crystal & space group & case & method & remark & result \\
\hline
hydroxylated α-cristobalite SiO$_{2}$(101) with 4.9 single silanols per nm² & - & reaction O-Cu(acac)* + N2H4 → O-Cu(NHNH2)* + Hacac (co-reactant's ligand exchange; following O-H* + Cu(acac)2 → O-Cu(acac)* + Hacac; the grafted Cu is bonded to one O of the surface), periodic surface cell, 1.63 nm² & HSE06-D3(BJ)//r²SCAN+rVV10 with a ωB97M-V cluster correction & r2SCAN+rVV10 missed its lab check on barriers & activation barrier (from the adsorbed state) 1.98 eV; transition-state energy (relative to the separated reactants) 0.60 eV; reverse barrier (from the adsorbed products) 0.13 eV; overall barrier (largest rise from any state to a later one, desorption included) 2.01 eV \\
the reaction Ru(CH2CHCH2)2(cod)* → Ru(CH2CHCH2)2* + cod* on Ru(0001) precovered with 10.1 H per nm² & - & 1.59 nm² cell, cod: 1,5-cyclooctadiene & r²SCAN+rVV10//rev-vdW-DF2 & the same calculation in rev-vdW-DF2 missed its lab check on clean surfaces' barriers; the search may have missed a lower arrangement of the layer; DFT didn't follow the whole path; the clean surface's value is doubtful; it binds differently on the clean surface & energy of the transition state less that on the clean surface, both relative to the gas 0.38 eV \\
SiH(NMe2)3 adsorbed on W(110), with half a layer of O in threefold hollows (2×1) & - & coverage 0.88 per nm², reacted: split into SiC6H18N3 (on O) and H (on W), 1 Si-H bond opened & r²SCAN+rVV10 & not checked against measurements; other products may be lower & reactive adsorption energy from the gas (negative if exothermic) -2.03 eV \\
diamond cubic silicon & Fd$\bar{3}$m & tellurium–platinum defect pair (TeSi–PtSi), charge +1, spin 1/2, about Cs symmetry, nucleus: Si with 1 Pt at 2.32 Å and 3 Si at 2.33 to 2.41 Å, 2.32 Å from the atom with the most spin, mean of 2 alike & r²SCAN on HSE06 geometries & the isotropic part lacks core polarization & isotropic ²⁹Si hyperfine coupling a -20.6 MHz; axial ²⁹Si hyperfine coupling b (A∥ = a + 2b) -5.76 MHz \\
unsupported (001) nanosheet comprising 6 cationic layers of orthorhombic Pca21-Hf$_{0.5}$Zr$_{0.5}$O$_{2}$ & - & polar axis c, Hf and Zr in alternate planes, 1×2 cell, with 2 × (OH⁻ added on the positive face and H⁺ added on the negative face), doped with 1 N for O and 1 F for O per 53 Å² cell, dopants in the middle layers & r²SCAN+rVV10 & not checked against measurements; sensitive to the arrangement of H; the k-mesh can miss a band edge & ionisation energy (polarization's positive face) 6.22 eV; ionisation energy (polarization's negative face) 5.51 eV; electron affinity (polarization's positive face) 2.66 eV; electron affinity (polarization's negative face) 1.95 eV; calculated band gap (counting any surface states) 3.56 eV \\
C on Si's site with added H near the interface of Si3N4 on Si(001) & - & 3.8 Å into the Si from interface 1 & r2SCAN & one site in one model; shallow levels aren't counted & stable charge across the gap of Si 1 e \\
zinc-blende InP & F-43m & Be on In's site next to Mg on In's site, in its lowest form at each charge & r2SCAN & the pair may not be bound & transition level above valence band (0/-2) 0.01 eV; pressure coefficient of the transition level's height above the valence band (0/-2) -50 meV/GPa; pressure coefficient of the transition level's depth below the conduction band (0/-2) 135 meV/GPa \\
wurtzite aluminum nitride & P6$_{3}$mc & sulfur–lithium defect pair (SN–LiAl), charge +2, spin 3/2, about C3v symmetry, nucleus: Li with 4 N at 2.05 to 2.19 Å, 1 S at 2.30 Å and 3 Al at 2.58 Å, part of the defect, 2.05 Å from the atom with the most spin & HSE06 & the ground state is unsure & isotropic ⁷Li hyperfine coupling a 9.04 MHz; axial ⁷Li hyperfine coupling b (A∥ = a + 2b) -1.79 MHz; quadrupole coupling eQVzz/h of ⁷Li 0.03 MHz; net spin on the atom (in its Voronoi cell) 0.100 electrons; net s spin on the atom (in its PAW sphere) 0.003 electrons; net p spin on the atom (in its PAW sphere) 0.013 electrons \\
diffusion of Cl along the Σ9 (221)[1$\bar{1}$0] symmetric tilt grain boundary of fcc Rh & - & - & PBEsol & the same calculation in r2SCAN missed its lab check & migration barrier of the pair of substitutional Cl and a vacancy on Rh sites (along [1-10]) 1.38 eV; migration barrier of the pair of substitutional Cl and a vacancy on Rh sites (along [11-4]) 1.56 eV; migration barrier of the Cl interstitial or interstitialcy (along [1-10]) 0.61 eV; migration barrier of the Cl interstitial or interstitialcy (along [11-4]) 2.78 eV \\
SnS-type SiS monolayer & - & optimized from a polar starting geometry & r²SCAN+rVV10 & not checked against measurements; the polarization's branch is taken from another method; another form is lower than the polar one & in-plane 2D polarization 647 pC/m; effective charge of a metal atom over its polar displacement 3.8 e \\
a single Ti adatom at a B step (with a triangular microfacet) of Ag(111) & - & - & RPBE & the adatom is metastable, as it's lower once it enters or rearranges the surface & energy at the step's foot relative to the terrace -0.647 eV \\
breaking of the Si–N bond by an aqueous H$_{2}$F$_{3}$⁻ ion in a Si(OSiH$_{3}$)$_{2}$(NH$_{2}$)-NHSiH$_{3}$ cluster representing silicon oxynitride & - & 3 additional explicit water molecules, 1 M etchant, associative mechanism & r²SCAN-D4/SMD//B3LYP-D4 & this method missed its lab check & Gibbs energy of the fourth transition state relative to the separated reactants (Si-N breaks, 25 °C) -44.5 kJ/mol; Gibbs energy of the product complex relative to the separated reactants (25 °C) -108.9 kJ/mol \\
clean Pd(111) & - & reaction WF6 → WF5* + F* (dissociative adsorption), periodic surface cell, 1.05 nm² & transition-state theory on rev-vdW-DF2//r²SCAN+rVV10 & r2SCAN+rVV10 missed its lab check on barriers; its electronic state is in doubt & log10 of the rate of crossing the barrier in s⁻¹ (from the gas at 1 Torr, per free site, 100 °C) -13.3; log10 of the rate of crossing the barrier in s⁻¹ (from the gas at 1 Torr, per free site, 200 °C) -10.2; log10 of the rate of crossing the barrier in s⁻¹ (from the gas at 1 Torr, per free site, 300 °C) -8.1; log10 of the rate of crossing the barrier in s⁻¹ (from the gas at 1 Torr, per free site, 400 °C) -6.6; log10 of the rate constant of crossing the barrier in s⁻¹ (from the adsorbed state, 100 °C) -6.3; log10 of the rate constant of crossing the barrier in s⁻¹ (from the adsorbed state, 200 °C) -2.5 \\
Rh/Nb(110) (single adatom) & - & - & r²SCAN+rVV10 & - & distance to the nearest Nb atom (at its lowest site) 2.44 Å; height above the clean surface's outermost atom (at its lowest site) 1.79 Å; Bader charge (at its lowest site) -0.93 e; magnitude of its Hirshfeld spin moment (at its lowest site) 0.00 μB \\
Gd,F-codoped polar orthorhombic HfO$_{2}$ (Pca2₁) with Gd on 12.5% of cation sites and F on 6.25% of anion sites & - & stress-free cell, one SQS of composition Hf$_{28}$Gd$_{4}$O$_{60}$F$_{4}$, uniform +P to -P reversal, polar ↔ spacer layers & LDA & the same calculation in r2SCAN+rVV10 missed its lab check; another path to the same state is lower; real films switch at far lower fields & intrinsic coercive field from the path's steepest slope (forward) 23.4 MV/cm; intrinsic coercive field from the path's steepest slope (backward) 12.0 MV/cm \\
the second transition state in the aqueous cleavage of the B-O bond of B(OH)F-OSi(OH)3 (a cluster model of borosilicate glass) by water (helped by NH3) & - & 3 further explicit waters, etchant at 1 mol/L, associative path; at this point: H transfer & B3LYP-D4/C-PCM & - & B-O distance (bond to the leaving group) 1.449 Å; magnitude of the imaginary frequency 574 cm-1 \\
amorphous phase of La$_{2}$O$_{3}$ & - & reaction La-O + HBr → La-Br + H-O of one molecule with one La-O bond, single representative site, r(La–O) = 2.48 Å, 7 O on the attacked La, 4 La on the leaving O, angles to the bond 93°/98°/103° & r²SCAN on r²SCAN+rVV10 geometries & the same calculation in r2SCAN+rVV10 missed its lab check on reaction energies; a learned potential made the glass; other bonds change too; the search is unsure in glasses with a metal; the molecule falls apart with no barrier; the attacked bond doesn't fully break; includes a lasting rearrangement of the glass & reaction energy (from the free gas and the empty glass, negative if favourable) -0.71 eV \\
V_O point defect at the 180° DW on (010) in o-HfO$_{2}$ (Pca2_1) & - & with the tetragonal pattern reversed and the polar layers in register, which is locally Pbca, at -2% biaxial strain across the polar axis, charge 0, defect at (0.25, 0.75, 0.25) of the non-polar parent's cell, 3-fold O site, one defect per 52 Å² of wall & PBEsol on r²SCAN+rVV10 geometries & not checked against measurements & binding energy to the wall (positive if they attract) 0.018 eV; size of its energy difference between the two domains 0.001 eV \\
CH$_{2}$(ads) on Mo(110) with an initial EtCp coverage of 2.3 per nm² & - & cell cross-section 1.75 nm^2 & rev-vdW-DF2 & this method missed its lab check on clean surfaces & formation energy (against CH4(g) and H2(g)) 0.32 eV \\
IGZO & P2/m & vacancy–tungsten defect pair (VIn–WIn), Ga and Zn ordered in rows, charge +1, spin 1/2, on the In site with 6 O at a mean 2.19 Å and the In site with 6 O at a mean 2.19 Å, about C1 symmetry, nucleus: In with 6 O at 2.07 to 2.47 Å, 4.05 Å from the atom with the most spin & r²SCAN on HSE06 geometries & - & quadrupole coupling eQVzz/h of ¹¹⁵In -233 MHz; net spin on the atom (in its Voronoi cell) 0.000 electrons \\
gaseous AlMe2Cl & - & name: chlorodimethylaluminium (DMAC) & binary-encounter-Bethe (BEB) theory on G0W0 levels//ωB97X-D3(BJ) & not checked against measurements & electron-impact ionization rate coefficient (Maxwellian electrons, kT = 2 eV) 2.5e-16 m³/s; electron-impact ionization rate coefficient (Maxwellian electrons, kT = 3 eV) 2.4e-15 m³/s; electron-impact ionization rate coefficient (Maxwellian electrons, kT = 5 eV) 1.7e-14 m³/s; electron-impact ionization rate coefficient (Maxwellian electrons, kT = 10 eV) 9.3e-14 m³/s \\
the reaction TaF5* → TaF4* + F* on Si-terminated TaSi2(10-12) precovered with 7.9 Cl per nm² & - & 1.53 nm² cell & harmonic transition-state theory on optB88-vdW//rev-vdW-DF2 & the same calculation in rev-vdW-DF2 missed its lab check on clean surfaces' barriers; the surface itself rearranges; counts from the reactant's rearranged layer; the top may be too high, as its layer is in a higher form than the reactant's; may include a further rebuilding of the surface; may be too fast, as any rise to the separated fragments isn't counted & log10 of the reaction probability per collision from the gas (300 °C, if the layer doesn't block it) -15.6 \\
intermediate complex in the ligand exchange RhF$_{6}$ + Zn(C$_{2}$H$_{5}$)$_{2}$ → Rh(C$_{2}$H$_{5}$)F$_{5}$ + Zn(C$_{2}$H$_{5}$)F in the gas phase & - & quartet, whose only reacting bonds are the old Zn-C and the new Zn-F & ωB97M-V//ωB97X-D3(BJ) & not checked against measurements & enthalpy at 298 K relative to the separated reactants -419.3 kJ/mol \\
h-BN & P63/mmc & Si on B's site, net spin 0 μB at charge +1 and 1 μB at charge 0 & HSE06 & from an extrapolated curve; such values missed their lab check & relaxation energy (charge 0, from the geometry of charge +1) 2.26 eV \\